Computed values

| compound | symmetry | case | method | result |
|---|---|---|---|---|
| Ti2FeIr2PdGa2 | P-4m2 | - | PBEsol | theoretical energy band gap 0.00 eV |
| CoAl2 | P4/mmm | - | mBEEF | density of states within about 0.4 eV of the Fermi energy 0.414 states/eV per atom |
| NbW2MoS8 | Imm2 | Bi-for-W substitution (Bi_W), 1-in-4 replacement | r2SCAN+D3(BJ) | density of states within about 0.4 eV of the Fermi energy 0.374 states/eV per atom |
| YInO3 | P6_3cm | - | HSE06 | E_form -2.69 eV per atom |
| Sc3CoAu2 | P4/mmm | Zn-for-Au substitution (Zn_Au), with 25% zinc | PBEsol | density of states within about 0.4 eV of the Fermi energy 0.737 states/eV per atom; degree of spin polarisation around EF 2.23 %; maximum atom-resolved spin moment 0.718 Bohr magnetons |
| InAlBP3 (010) surface | Imm2 | 3.7 Å thick | HSE06 | ionization energy 5.27 eV |
| PbSnS2 | P2_1/c | atomically thin sheet, 3-layer slab | HISS | conduction band minimum below the vacuum level 2.92 eV |
| HfSnTe4 | P3m1 | Al substituting for Sn, 1 in 4 | r2SCAN+D3(BJ) | cell parameter a 3.991 Å; unit-cell parameter c 13.74 Å; average distance from the impurity site to the 6 nearest atoms 2.796 Å; ΔV_atom/V_atom -1.875 % |